{"compound": "Cr3BO6 (101) surface", "space_group": "Pnma", "method": "r²SCAN", "ionization potential [eV]": 4.89}
{"compound": "WSiO5 (001) surface", "space_group": "P4/n", "method": "r²SCAN+U+rVV10", "ionization potential [eV]": 8.88}
{"compound": "ScH2I (010) surface", "space_group": "Pcca", "method": "r²SCAN", "ionization potential [eV]": 5.47}
{"compound": "Sr3Ga3Ge2TaO14 (10-10) surface", "space_group": "P321", "method": "r²SCAN", "ionization potential [eV]": 6.27}
{"compound": "RhF3 (01-12) surface", "space_group": "R-3c", "method": "r²SCAN", "ionization potential [eV]": 7.86}
{"compound": "Mo3Sb2O12 (010) surface", "space_group": "Pbcn", "method": "r²SCAN", "ionization potential [eV]": 8.33}
{"compound": "Na2ZrCl6 (101) surface", "space_group": "P42/mnm", "method": "r²SCAN+rVV10", "ionization potential [eV]": 7.03}
{"compound": "Gd3TiO5N (110) surface", "space_group": "Cmc21", "method": "r²SCAN", "ionization potential [eV]": 4.77}
{"compound": "Cu2SiO3 (100) surface", "space_group": "C2/c", "method": "r²SCAN", "ionization potential [eV]": 5.19}
{"compound": "LaBiOS2", "space_group": "P21/m", "system": "(001) surface", "method": "r²SCAN+D4", "ionization potential [eV]": 5.36}
{"compound": "MnO (112) surface", "space_group": "I-4m2", "method": "r²SCAN", "ionization potential [eV]": 4.16}
{"compound": "YZr2VO8", "space_group": "I-4", "system": "(100) surface", "method": "r²SCAN", "ionization potential [eV]": 7.43}
{"compound": "RbPb12MoS14 (3-1-24) surface", "space_group": "R-3", "method": "r²SCAN+rVV10", "ionization potential [eV]": 4.02}
{"compound": "La4Zn3O4TeSe2S2 (001) surface", "space_group": "I-4m2", "method": "r²SCAN", "ionization potential [eV]": 5.10}
{"compound": "InSbO4 (100) surface", "space_group": "I41md", "method": "r²SCAN", "ionization potential [eV]": 7.51}
{"compound": "pyrochlore AgSbO3 (110) surface", "method": "r²SCAN", "ionization potential [eV]": 5.57}